DFT results

r2SCAN+rVV10 predicts that O5SnW [P-1] has a volumetric mass density of 7.76 g cm⁻³, an energy relative to competing phases of 40 meV per atom and a crystal binding energy relative to isolated atoms of 5.86 eV atom⁻¹.